- monoclinic zirconium oxide, substitutional Tc on the Zr site, spin-polarized, total moment 0 μB at charge state +3 and 1 μB at charge state +2: HSE06 (remark: the host itself traps this carrier about as well) (+3/+2) charge transition level above the VBM 0.66 eV, (+3/+2) charge transition level below the CBM 4.63 eV